DFT results

crystal & symmetry & case & functional & remark & result \\
\hline
trigonal SSn$_{3}$Te$_{2}$ & P$\bar{3}$m1 & +2% uniaxial strain along [0001] & DFT (PBEsol) & - & ΔE vs. the undeformed cell 1.597 meV atom⁻¹; applied uniaxial stress (σ > 0 for tension) 0.923 GPa \\
trigonal Ge$_{2}$S$_{3}$Sc$_{2}$Se$_{2}$ & P3m1 & -0.5% biaxial strain in the (0001) plane & DFT (LDA) & - & V/N 20.3 Å^3/atom \\
L12 Ni$_{3}$Pt & Pm$\bar{3}$m & - & DFT (LDA) & - & V/N 11.3 Å^3/atom \\
orthorhombic MoW & Cmme & -0.8% biaxial strain in the (001) plane & DFT (PBEsol) & without LO-TO splitting & highest Γ-point phonon frequency 256 cm-1 \\